Computed values

At the PBEsol ΔSCF on HSE06 geometries level, a Si atom (bonded to 4 Si at 2.34 to 2.35 Å; 2.6 Å from the defect's centre; 6.5 Å into the Si from the interface) at interstitial H (charge -1; 8.2 Å into the Si from the interface) in a stack of Si(110)–SiO2 interface (remark: atoms' shifts narrowly missed their lab check; one small model of the interface; the frozen core made Si's shifts 12% too large in test molecules) shows a core-level Si 2p binding-energy shift (relative to the mean line inside the Si without the defect) of -0.43 eV, an initial-state part of the Si 2p shift (relative to the mean line inside the Si without the defect) of -0.41 eV and a final-state (screening) part of the Si 2p shift (relative to the mean line inside the Si without the defect) of -0.02 eV.